Calculated properties

Calculations on ordered Mg0.5Cd0.5B2 (Pmmm) with RPA@r²SCAN yield an energy of mixing from MgB2 and CdB2 in the P6/mmm structure of 15.00 meV/atom.